[r2SCAN meta-GGA] Ba₃Al₂N₄ [Pnna]: electronic permittivity = 5.96, lowest optical vibration at Γ = 27 cm⁻¹, highest vibration at Γ, with the longitudinal shift = 716 cm⁻¹
[r2SCAN meta-GGA] Pb₂TiO₄ [Imm2]: net magnetic moment = 0.00 μB/atom
[r²SCAN+D4] NbTe4I [P-1]: holes' least distance to the next band, among the states near their edge = 0.22 eV, hole mass in the lightest direction = 0.40 mₑ, hole mass in the heaviest direction = 1.94 mₑ, holes' distance to the next band at their edge = 0.31 eV, ratio of the heaviest to the lightest electron mass within the layers = 6.5, electron mass in the lightest direction within the layers = 0.36 mₑ
[r²SCAN+rVV10] PdTeBr₂ [P-1]: hole mass in the heaviest direction = 4.00 mₑ, holes' distance to the next band at their edge = 0.22 eV, electrons' least distance to the next band, among the states near their edge = 0.02 eV, holes' least distance to the next band, among the states near their edge = 0.08 eV, mean electron mass within the layers = 0.60 mₑ
[r2SCAN meta-GGA] Pd5ZnSe [P4/mmm]: volume = 15.6 Å³/atom
[DFT (PBEsol)] ThRuSb [P-62m]: phonon-limited resistivity at 300 K along the best direction = 93.02 μΩ cm, ratio of the highest to the lowest resistivity by direction = 2.26, phonon-limited resistivity at 77 K by Ziman's formula = 28.98 μΩ cm, rise of the phonon-limited resistivity with temperature at 300 K = 0.35 % per K, Drude lifetime of the electrons at 300 K = 7.2 fs, plasma energy in PBEsol = 2.14 eV
[r2SCAN meta-GGA] WOs [Pnma]: volume = 15.1 Å³/atom
[r2SCAN meta-GGA] LiBH₃ [C2/c]: strongest Raman line between 1500 and 3000 cm⁻¹ = 2344 cm⁻¹, scattering efficiency of the strongest Raman line between 1500 and 3000 cm⁻¹ = 226.1 10⁻⁹ per cm and steradian, scattering efficiency of all the Raman lines between 1500 and 3000 cm⁻¹, longitudinal ones aside = 721.1 10⁻⁹ per cm and steradian, share of the strongest Raman line between 1500 and 3000 cm⁻¹ in the spectrum's area = 23 %
[r2SCAN meta-GGA] NaSr₃SbO₆ [R-3c]: density = 5.23 g/cm³, energy above competing phases = -73 meV/atom, cohesive energy = 4.95 eV/atom
[r2SCAN meta-GGA] Zr5Pb3Te [P63/mcm]: phonon-limited resistivity at 300 K = 63.6 μΩ cm
[DFT (PBEsol)] ScHf₃CN₃ [Pm-3m]: logarithmic mean energy of the phonons that couple = 36.2 meV, London penetration depth without defects = 37 nm, coherence length without defects = 1342 nm, product of λ and the phonons' mean square energy = 956 meV²
[r2SCAN meta-GGA] LiAl(TeO3)2 [P3m1]: formation energy = -1.82 eV/atom
[r2SCAN meta-GGA] Ti₅B₄N₃ [P-3m1]: volume = 9.0 Å³/atom
[r²SCAN+rVV10] Ga₂Te₂Se [Cc]: density = 5.36 g/cm³, energy above competing phases = 9 meV/atom, cohesive energy = 3.24 eV/atom
[r²SCAN+rVV10] Hg₄TaCl₆ [Cmcm]: net magnetic moment = 0.00 μB/atom
[r2SCAN meta-GGA] ScTiN [P3m1]: formation energy = -1.35 eV/atom
[r2SCAN meta-GGA] CaMgGa [Pnma]: formation energy = -0.39 eV/atom
[r2SCAN meta-GGA] CaYS₂ [R-3m]: volume = 21.9 Å³/atom
[r²SCAN+rVV10] Cs₄HfSiP₄ [C2]: volume = 33.8 Å³/atom
[PBEsol, of the electrons alone, at long wavelengths] NaAlSiO₄ [I-4]: refractive index = 1.564, birefringence = 0.013; vs measured: NaAlSiO4 (nepheline, P63): size of the birefringence 0.004; NaAlSiO4 (nephelite, P63): refractive index 1.54 (at 589 nm, single value for birefringent crystal)
[r2SCAN meta-GGA] SrTl₃ [Pm-3m]: share of sunlight that a flat surface absorbs = 15 %, plasmonic quality −ε1/ε2 at 532 nm = 2.67, reflectance at 532 nm = 84 %, transmittance of daylight through a film 10 nm thick = 39 %, contrast of the reflectance between polarisations at 532 nm = 0 points
[HSE06+D3] Zn₂SeIBr [P4₂mc]: calculated least direct gap = 3.07 eV, density = 5.03 g/cm³
[r²SCAN+rVV10] Ti2O3 [Immm]: width of the clear window above the lowest plasmon = 1.92 eV, width of the hyperbolic range of photon energy = 0.74 eV, chroma C* = 18, lightness L* = 75, redness a* = -6, yellowness b* = 17
[PBEsol, quasi-harmonic to first order] HoBi (holmium monobismuthide) [Fm-3m]: mean linear thermal expansion at 300 K by PBEsol = 11.1 10⁻⁶/K, mean linear thermal expansion from 300 to 1000 K by PBEsol = 11.2 10⁻⁶/K, mean Grüneisen parameter at 300 K by PBEsol = 1.46, thermal pressure coefficient at 300 K by PBEsol = 2.01 MPa/K; vs measured: linear thermal expansion coefficient 10.5 10⁻⁶/K (300 K)
[r²SCAN, averaged at 300 K] Li₄MgP₂ [Pmm2]: mean hole mass = 0.61 mₑ
[HSE06 with spin-orbit coupling] LiW2N4H3 [P3m1]: spin splitting at the conduction edge in HSE06 = 34 meV, band gap with spin-orbit coupling in HSE06 = 1.22 eV, spin splitting at the valence edge in HSE06 = 504 meV, excess of the least direct gap over the band gap with spin-orbit coupling in HSE06 = 0.52 eV, valley splitting of the valence edge in HSE06 = 504 meV
[HSE06+D3] Bi₃TeBr₇ [P3]: calculated least direct gap = 2.09 eV, density = 5.82 g/cm³, energy above competing phases = 8 meV/atom
[r²SCAN+rVV10] SrCaGe [Pnma]: formation energy = -0.74 eV/atom
[r²SCAN, averaged at 300 K] CuGaSi₂As₄ [I-4]: mean hole mass = 0.33 mₑ
[r²SCAN+rVV10] Rb₃TaO₄ [I-42m]: density = 4.72 g/cm³, cohesive energy = 5.18 eV/atom
[r2SCAN meta-GGA] LaBN₂ [P-6]: static dielectric constant = 20.4
[optB86b-vdW] TaWN [P4/nmm]: formation energy = -0.85 eV/atom